{"formula": "c-diindium trioxide", "case": "H_i", "xc": "r2SCAN, against HSE06's band edges", "E_f(H_i⁺) at the VBM referenced to H2(g) [eV]": -1.80}
{"formula": "In3GaO6", "sg": "R-3", "case": "interstitial H", "xc": "r2SCAN, against HSE06's band edges", "E_f(H_i⁺) at the VBM referenced to H2(g) [eV]": -1.72}
{"formula": "Mg2InSbN4", "sg": "Pmn21", "case": "interstitial H", "xc": "r2SCAN, against HSE06's band edges", "E_f(H_i⁺) at the VBM referenced to H2(g) [eV]": -0.79}
{"formula": "orthorhombic barium digermanate", "sg": "Cmce", "case": "H_i", "xc": "r2SCAN, against HSE06's band edges", "E_f(H_i⁺) at the VBM referenced to H2(g) [eV]": -2.41}